With SevenNet-l3i5 (machine-learned potential), we obtain for CdSc2SnO6 [R3] (on the lattice of MgSc2SnO6) an elastic stiffness coefficient c44 of 64.28 GPa, a polycrystalline Poisson's ratio ν (Hill average) of 0.367, a polycrystalline longitudinal sound velocity of 7.066 km/s, a speed of sound (shear waves, polycrystal) of 3.238 km/s and a θD^el of 476.5 K.